First-principles data

1. Pd-terminated Pd/Ni bilayer supported on Rh(111) at T = 150 °C: VASP (RPBE) d-band centre -1.94 eV, lowest exchange energy with the second layer 0.54 eV, M-CO stretch of atop CO 388 cm⁻¹, CO coverage 0.079 ML
2. Rh/Ir/Ru(0001) surface strained by +2%: RPBE d-band centre -1.72 eV, lowest exchange energy with the second layer 0.21 eV, dissolution potential 0.783 V
3. Ag3Pd/Ag(111) at −1% strain, 150 °C: VASP (RPBE) d-band centre -3.70 eV, lowest exchange energy with the second layer -0.27 eV, M-CO stretch of atop CO 406 cm⁻¹, CO coverage 0.023 ML
4. Ir(111) with an overlayer of platinum, held at −2% strain and 285 °C: RPBE d-band centre -2.77 eV, lowest exchange energy with the second layer 0.61 eV, CO adsorption energy -0.870 eV
5. Rh/Ru(0001) at +1.5% strain, 180 °C: VASP (RPBE) d-band centre -1.83 eV, lowest exchange energy with the second layer 0.40 eV, CO adsorption energy -1.39 eV, CO coverage 0.32 ML
6. Pd/Ru/Pt(111) surface strained by +2%: VASP (RPBE) d-band centre -1.98 eV, lowest exchange energy with the second layer 0.36 eV, height of OH above the scaling line -0.28 eV, overpotential of oxygen reduction 1.06 V
7. Pd-covered Rh(111): our DFT code (PBE) d-band centre -2.23 eV, lowest exchange energy with the second layer 0.42 eV, height of OH above the scaling line 0.03 eV, overpotential of oxygen reduction 0.834 V
8. Ir(111)-supported Pd layer under an external strain of −1%: our DFT code (PBE) d-band centre -2.33 eV, lowest exchange energy with the second layer 0.57 eV, height of OH above the scaling line 0.04 eV, overpotential of oxygen reduction 0.814 V
9. Pd3Pt/Rh(111) (ε = −1.7%, T = 50 °C): RPBE d-band centre -2.28 eV, lowest exchange energy with the second layer 0.46 eV
10. Cu/Re/Ru(0001), 0 °C: our DFT code (PBE) d-band centre -2.65 eV, lowest exchange energy with the second layer 1.90 eV, M-CO stretch of atop CO 419 cm⁻¹, CO coverage 0.63 ML
11. Pd3Ag/Ru(0001) (ε = +2%, T = 200 °C): VASP (RPBE) d-band centre -1.99 eV, lowest exchange energy with the second layer 1.59 eV, C-O stretch of atop CO 2052 cm⁻¹, CO coverage 0.19 ML
12. Rh/Co/Ru(0001) at +1.5% strain, 250 °C: VASP (RPBE) d-band centre -1.44 eV, lowest exchange energy with the second layer 0.18 eV, CO adsorption energy -1.53 eV, C-O stretch of atop CO 2028 cm⁻¹
13. Rh(111)-supported Pt layer under an external strain of +1%: VASP (RPBE) d-band centre -2.32 eV, lowest exchange energy with the second layer 0.29 eV, height of OH above the scaling line 0.11 eV, overpotential of oxygen reduction 0.520 V, overpotential of hydrogen evolution 0.02 V
14. (111) surface of palladium strained by +2% and held at 200 °C: VASP (RPBE) d-band centre -1.46 eV, lowest exchange energy with the second layer 0.00 eV, M-CO stretch of atop CO 446 cm⁻¹, desorption temperature 515 K
15. Pt/Re/Ir(111) at +1.2% strain, 150 °C: VASP (RPBE) d-band centre -2.80 eV, lowest exchange energy with the second layer 0.58 eV, CO adsorption energy -1.13 eV, M-CO stretch of atop CO 459 cm⁻¹, C-O stretch of atop CO 2070 cm⁻¹
16. Pt/Pd(111) at +1.5% strain: VASP (RPBE) d-band centre -1.81 eV, lowest exchange energy with the second layer -0.04 eV, height of OH above the scaling line 0.34 eV, overpotential of oxygen reduction 0.654 V
17. Rh3Pt/Rh(111): RPBE d-band centre -1.78 eV, lowest exchange energy with the second layer 0.49 eV, height of OH above the scaling line 0.06 eV
18. Pd/Au(111) surface (T = 200 °C): our DFT code (PBE) d-band centre -1.54 eV, lowest exchange energy with the second layer -0.50 eV, M-CO stretch of atop CO 443 cm⁻¹, desorption temperature 685 K
19. Rh3Ag/Ir/Ru(0001) under +2% strain: VASP (RPBE) d-band centre -1.54 eV, lowest exchange energy with the second layer 0.35 eV, height of OH above the scaling line 0.08 eV, overpotential of oxygen reduction 1.32 V
20. Pt supported on Pd-covered Rh(111) at 150°C under an external strain of −1.2%: RPBE d-band centre -2.24 eV, lowest exchange energy with the second layer 0.00 eV
21. Pd3Au/Ir(111) at +1.5% strain, 120 °C: VASP (RPBE) d-band centre -1.94 eV, lowest exchange energy with the second layer 1.00 eV, M-CO stretch of atop CO 418 cm⁻¹, C-O stretch of atop CO 2065 cm⁻¹
22. −2% strained Pt(111): VASP (RPBE) d-band centre -2.07 eV, lowest exchange energy with the second layer 0.00 eV, height of OH above the scaling line 0.29 eV, overpotential of oxygen reduction 0.555 V
23. Pt3In on Re-covered Ir(111) with an applied strain of +2% at 50 °C: our DFT code (PBE) d-band centre -2.91 eV, lowest exchange energy with the second layer 1.38 eV, CO adsorption energy -1.05 eV, M-CO stretch of atop CO 442 cm⁻¹, C-O stretch of atop CO 2042 cm⁻¹
24. Pt3In/Rh(111) (ε = +1.5%, T = 170 °C): VASP (RPBE) d-band centre -2.31 eV, lowest exchange energy with the second layer 0.33 eV, CO adsorption energy -0.863 eV, M-CO stretch of atop CO 474 cm⁻¹, C-O stretch of atop CO 2061 cm⁻¹
25. Pd3Ag/Pd(111) (ε = −2%, T = 60 °C): VASP (RPBE) d-band centre -1.59 eV, lowest exchange energy with the second layer 0.20 eV, CO adsorption energy -1.62 eV, CO coverage 0.50 ML
26. Re(0001) with an overlayer of platinum, held at +1.5% strain and 170 °C: VASP (RPBE) d-band centre -2.52 eV, lowest exchange energy with the second layer 0.22 eV, CO adsorption energy -1.13 eV, M-CO stretch of atop CO 445 cm⁻¹, C-O stretch of atop CO 2064 cm⁻¹